First-principles data

formula	space group	case	method	remark	²⁵Mg isotropic hyperfine coupling constant [MHz]	anisotropic ²⁵Mg hyperfine coupling constant b (A∥ = a + 2b) [MHz]
periclase (magnesia)	-	Hg$_\text{Mg}$, charge -1, spin 1/2, about Oh symmetry, nucleus: Mg with 6 O at 1.93 to 2.13 Å, 4.29 Å from the atom with the most spin, mean of 6 alike	PBEsol on HSE06 geometries	the isotropic part lacks core polarization	-8.19	-0.29
wurtzite aluminium nitride	P6$_{3}$mc, #186	Mg$_\text{Al}$–Mg$_\text{Al}$ complex, charge 0, spin 1, about Cs symmetry, nucleus: Mg with 4 N at 1.97 to 2.29 Å, part of the defect, 2.02 Å from the atom with the most spin	DD-PBE0 on HSE06 geometries	the isotropic part lacks core polarization	6.59	-0.84
cubic diamond (carbon)	-	N$_\text{C}$–Mg$_\text{C}$ complex, charge 0, spin 1/2, about Cs symmetry, nucleus: Mg with 1 N at 1.80 Å and 11 C at 1.84 to 2.57 Å, part of the defect, 1.87 Å from the atom with the most spin	r²SCAN on HSE06 geometries	the isotropic part lacks core polarization	8.02	-6.98
4H-carborundum	-	Ti$_\text{Si}$–Mg$_\text{Si}$ complex, 4H polytype, charge 0, spin 1, on the quasi-cubic site of Si and the quasi-cubic site of Si, about C1 symmetry, nucleus: Mg with 4 C at 2.04 to 2.14 Å, part of the defect, 2.14 Å from the atom with the most spin	DD-PBE0 on HSE06 geometries	the ground state is unsure; the isotropic part lacks core polarization	6.92	1.68
beta-trisilicon tetranitride	P6$_{3}$/m, #176	O$_\text{i}$–Mg$_\text{Si}$ complex, charge -1, spin 1/2, about Cs symmetry, nucleus: Mg with 4 N at 1.91 to 2.22 Å and 1 O at 2.25 Å, part of the defect, 2.25 Å from the atom with the most spin	DD-PBE0 on HSE06 geometries	the isotropic part lacks core polarization	2.31	-0.17